DFT results

When Ta4Ni (Fmmm) is calculated with r²SCAN, the volume is 17 Å³ per atom.
We ran GGA-PBEsol on Au3 Ba1 Ni2 (P6/mmm) and found that its volume is 19 Å³ per atom.
We ran GGA-PBEsol on Ag1 Cu7 (P-6m2) (-0.75% biaxial strain in the (10-10) plane) and found that its volume is 12 Å³ per atom.
We ran HSE on Al2 Rb2 S1 Se3 (P1) and found that its volume is 32 Å³ per atom.
When Hf1 O6 S2 (P-3m1) is calculated with r2SCAN+D3(BJ) (remark: doubtful: two programs disagree under rev-vdW-DF2), the volume is 14 Å³ per atom.
We ran r²SCAN on Cd1 K4 Sn2 Zn1 (C2/m) (C2/m order with 33% unlike pairs) and found that its volume is 37 Å³ per atom.
We ran GGA-PBEsol on Co1 Fe8 Pt3 (P2/m) and found that its volume is 12 Å³ per atom.
We ran GGA-PBEsol on Ga1 Hf4 N2 Sc1 (P-6m2) and found that its volume is 16 Å³ per atom.